DFT results

## Li2MgC2O6 (R-3m)
r2SCAN results
directionally averaged hole effective mass (harmonic mean): 1.644 m₀

## PbSnZn2Te4 (I-4)
BEEF-vdW results
directionally averaged hole effective mass (harmonic mean): 0.675 m₀

## Sr2CdC3N6 (C2/m)
TASK results
directionally averaged hole effective mass (harmonic mean): 1.353 m₀

## BaBeSbH (P3m1)
TASK results
directionally averaged hole effective mass (harmonic mean): 0.403 m₀

## Mg2ZnBN3 (P63/mmc)
PBEsol results
directionally averaged hole effective mass (harmonic mean): 0.436 m₀
Hill shear modulus: 39.54 GPa
Young's modulus (Voigt–Reuss–Hill average): 106.6 GPa
C11: 185.7 GPa
C12: 96.58 GPa

## Ti2PtNiGe2 (P-4m2)
LDA results
directionally averaged hole effective mass (harmonic mean): 0.723 m₀

## Mg2SrS3 (P-3m1)
PBEsol results
directionally averaged hole effective mass (harmonic mean): 0.470 m₀
Hill shear modulus: 41.19 GPa
Young's modulus (Voigt–Reuss–Hill average): 102.7 GPa
C11: 116.7 GPa
C12: 42.28 GPa

## Li2MgCdN2 (R3m)
PBEsol results
directionally averaged hole effective mass (harmonic mean): 0.340 m₀
Hill shear modulus: 56.22 GPa
Young's modulus (Voigt–Reuss–Hill average): 141.8 GPa
C11: 168.0 GPa
C12: 44.94 GPa